beta-Li3PO4 (space group Pmn21) by mBEEF → theoretical band gap 7.31 eV; vs measured: Li3PO4 (γ, Pnma): band gap = 8.0 eV (single crystal)
LaGa2 (space group P6/mmm), -1.2% biaxial strain in the (11-20) plane by DFT-r2SCAN → density of states within about 0.2 eV of the Fermi level 0.452 states/eV per atom, mean Fermi velocity 5.231 10⁵ m/s, energy relative to the unstrained cell 3.774 meV/atom, mean in-plane stress, positive in tension -2.037 GPa